Computed values

formula	case	functional	remark	energy cost of removal at the easiest site found, with any ligands abstracted from the surface [eV]
Si0.5Ge0.5(100) with the buckled-dimer p(2×2) reconstruction, originally bare, with an adsorbed O density of 13.1 atoms nm⁻²	removal of one surface atom as Si(g), 1.23 nm² supercell	HSE06//r²SCAN+rVV10	not checked against measurements; a rebuilt layer, which a real surface needn't reach; an upper bound; one random arrangement of the alloy	6.58
HCl-covered hexagonal La2O3(0001) (3.3 HCl per nm², starting from the bare surface)	removal of one surface atom as H2O(g), 1.20 nm² supercell	HSE06//r²SCAN+rVV10	not checked against measurements; a rebuilt layer, which a real surface needn't reach; an upper bound	1.06